Computed values

NO2F in Cc, (111) surface / r2SCAN+rVV10 / surface energy 0.1 J/m2
CrSi12As6(0001) slab in R-3 / r2SCAN meta-GGA / surface energy 0.4 J/m2
In2PbSnBi2(11-20) slab in P-6m2 / r2SCAN meta-GGA / surface energy 0.3 J/m2
ordered Sn0.5Si0.5F3(11-20) slab in R-3m / r2SCAN+rVV10 / surface energy 0.3 J/m2
disilicon dinitride oxide(010) slab in Imm2 / r2SCAN meta-GGA / surface energy 2.3 J/m2
Sc2TcNi(103) slab in P4/mmm / r2SCAN meta-GGA / surface energy 1.8 J/m2
AlGe2Si2As(11-22) slab in P3m1 / r2SCAN meta-GGA / surface energy 1.2 J/m2
Na4ScAs(001) slab in P4/nmm / r2SCAN meta-GGA / surface energy 0.2 J/m2
NaCu3Hf2O6(100) slab in C2/m / r2SCAN meta-GGA / surface energy 0.8 J/m2
PdPb(21-30) slab in P6_3/mmc / r2SCAN meta-GGA / surface energy 0.8 J/m2
Cu3Ge15O26(001) slab in Pm / r2SCAN meta-GGA / surface energy 0.3 J/m2
dolomite-type BaSn(BO3)2(0001) slab / r2SCAN meta-GGA / surface energy 0.9 J/m2
Zr2Si3 in Pmmn, (001) surface / r2SCAN meta-GGA / surface energy 1.8 J/m2
scandium(III) bromide(01-12) slab in R-3c / r2SCAN+rVV10 / surface energy 0.4 J/m2
PON in R32, (21-31) surface / r2SCAN meta-GGA (remark: may be polar) / surface energy 1.4 J/m2
CsIn2SbAs(011) slab in Pnma / r2SCAN+rVV10 / surface energy 0.4 J/m2
Ti7Ge2N10 in P-3m1, (0001) surface / r2SCAN meta-GGA / surface energy 0.1 J/m2
GeSe2 in Fdd2, (111) surface / r2SCAN+rVV10 / surface energy 0.2 J/m2
Ca6La6ScGa6Al6Hf6SbO48 in P1, (10-1) surface / r2SCAN meta-GGA / surface energy 1.3 J/m2
omega-phase zirconium(0001) slab / r2SCAN+D4 / surface energy 2.0 J/m2; vs experiment: Zr (α (hcp), P63/mmc): mean surface energy 1.9 J/m²
titanium(IV) oxide(40-3) slab in C2/m / r2SCAN meta-GGA / surface energy 0.4 J/m2; vs experiment: TiO2 (rutile, P42/mnm): mean surface energy 2.2 J/m² (anhydrous surface)
SbAsSe3(0001) slab in R3m / r2SCAN+rVV10 / surface energy 0.2 J/m2
DyTaN2(110) slab in Pnma / r2SCAN meta-GGA / surface energy 1.9 J/m2
Ba2PbTiO6(210) slab in Fm-3m / r2SCAN meta-GGA / surface energy 1.0 J/m2